Within rev-vdW-DF2, C3Ge3Sn2 in P3m1, #156 (+1.2% uniaxial strain along [0001]) is found to have an average Poisson strain of -0.041 %. GaAlP2 in P3m1 (-0.5% uniaxial strain along [0001]) was studied in r²SCAN, where its average Poisson strain equals 0.088 %. Within PBEsol, CNa2SeZn2 in P4mm, #99 (+3% uniaxial strain along [110]) is found to have an average Poisson strain of -0.658 %. Cl4Cs6O in R-3c, #167 (-0.8% uniaxial strain along [11-20]) was studied in PBEsol, where its average Poisson strain equals 0.206 %. Within r2SCAN+rVV10, GeS4Sb2 in R3m, #160 (+0.5% uniaxial strain along [0001]) is found to have an average Poisson strain of -0.079 %. Within PBE, TiZnGa2 in P4/mmm (+1% uniaxial strain along [001]) is found to have an average Poisson strain of -0.220 %. Ba3Sn2 in P43212 (+0.5% uniaxial strain along [001]) was studied in r²SCAN, where its average Poisson strain equals -0.134 %. Within PBEsol, GeSi9 in R3m (-1.6% uniaxial strain along [0001]) is found to have an average Poisson strain of 0.299 %. InGaAl2N4 (indium gallium aluminum nitride) in P-42m, #111 (-0.8% uniaxial strain along [001]) was studied in PBEsol, where its average Poisson strain equals 0.292 %. Within PBEsol, YSc2In2N5 (yttrium scandium indium nitride) in R-3m, #166 (+1% uniaxial strain along [1-100]) is found to have an average Poisson strain of -0.236 %. Within r²SCAN, SrCaTi2O6 (strontium calcium titanium oxide) in I-42m, #121 (-1% uniaxial strain along [110]) is found to have an average Poisson strain of 0.242 %. Cd5S2SeTe2 in R3m (-1.5% uniaxial strain along [0001]) was studied in r²SCAN, where its average Poisson strain equals 0.462 %.